First-principles data

bare Cu(111), full inhibitor layer of trimethoxy(phenyl)silane (bound by SiPh(OMe)3 → SiC9H13O3* + ½ H2), 1.48 nm² cell, 2.0 molecules per nm²
functional: r2SCAN+rVV10
remark: the full layer is unfavourable at 200 °C and 100 Pa; this layer may not form
mean d(C-Cu) of the bonds to the surface: 2.15 Å
mean d(O-Cu) of the bonds to the surface: 2.14 Å
mean q_B of the largest adsorbed fragment of each molecule: -0.44 e
Δμ per cell vs. the uninhibited surface (positive for positive end outward): 1.45 e Å